According to DFT-HSE06, dysprosium incorporated on the germanium sublattice in ordered BeGeAs1.5P0.5 (space group C2, #5) (remark: 4f levels left out) has an acceptor ionization energy (0/−1) of 0.04 eV and a (0/−1) acceptor level below the conduction band of 1.29 eV. According to PBE0, the Zr-Cl pair (Zr_Al–Cl_O) in sapphire (alumina) has a (+2/+1) double donor level above the valence band of 5.83 eV and a (+1/0) donor level above the valence band of 7.02 eV. According to r2SCAN with HSE06 band edges, Cr on the Sn site (Cr_Sn) in Sr₂SnO₄ (strontium orthostannate) (space group Cmce, orthorhombic) has a (+2/+1) double donor level above the valence band of 0.97 eV, a (+2/+1) double donor level below the conduction band of 3.64 eV, a (+1/0) donor level above the valence band of 1.66 eV, a donor ionization energy (+1/0) of 2.94 eV, an acceptor ionization energy (0/−1) of 2.49 eV and a (0/−1) acceptor level below the conduction band of 2.11 eV. According to r2SCAN with HSE06 band edges, F on the O site (F_O) in NaNO (space group P2₁/c, monoclinic) (site 4e at 0.03 0.15 0.86) has a (+1/0) donor level above the valence band of 1.34 eV, a donor ionization energy (+1/0) of 3.56 eV, an acceptor ionization energy (0/−1) of 2.50 eV and a (0/−1) acceptor level below the conduction band of 2.39 eV.